compound; symmetry; theory; result
Mo2CoB2; P4/mbm; r²SCAN; cell volume per atom 10.3 Å3/atom
Cs2K3NaCl6; C2/m; r2SCAN+rVV10 shifted to the HSE06 gap; "photon energy at which the direct absorption coefficient reaches 1 μm⁻¹ 6.30 eV; calculated energy difference ΔE (absorption onset minus band gap) 0.05 eV; photon energy at which the direct absorption coefficient reaches 10 μm⁻¹ 7.08 eV; absorption coefficient at 589 nm from direct transitions 0.00 per μm; ideal PCE at 0.5 μm absorber thickness (direct transitions only) 0.0 %"
Bi2Cu(SeO3)4; P21/c; r²SCAN; "elastic stiffness C44 27.2 GPa; elastic stiffness C55 25.6 GPa; elastic stiffness C66 17.8 GPa; elastic stiffness C15 0.1 GPa; elastic stiffness C25 0.7 GPa; elastic stiffness C35 8.5 GPa"
Sc6P3SeS2; C2/m; r²SCAN; "elastic stiffness C44 92.7 GPa; elastic stiffness C55 60.9 GPa; elastic stiffness C66 57.4 GPa; elastic stiffness C15 17.5 GPa; elastic stiffness C25 -7.9 GPa; elastic stiffness C35 -5.4 GPa"